First-principles data

1. nitrogen on oxygen's site with extra fluorine near the interface of amorphous SiO₂ on amorphous InGaZnO₄, model 2, 3.5 Å into the a-InGaZnO₄ from interface 1: HISS (remark: one site in one model; includes a wider rearrangement of the stack; an unsure charge correction; not checked against measurements) binding energy (positive if bound) relative to a free F atom (charge +5 before and after) 1.17 eV, binding energy (positive if bound) relative to a free F atom (charge +4 before and after) 4.22 eV, binding energy (positive if bound) relative to a free F atom (charge +3 before and after) 4.20 eV, binding energy (positive if bound) relative to a free F atom (Fermi level at mid-gap of amorphous InGaZnO4) 2.78 eV
2. F-decorated V_O near the interface between SiO₂ and the polar GaN surfaces, 1.2 Å into amorphous SiO₂ from interface 1 (Ga face, (0001), of GaN): HISS (remark: one site in one model; includes a wider rearrangement of the stack; not checked against measurements) binding energy (positive if bound) relative to a free F atom (Fermi level at the CBM of GaN) 6.34 eV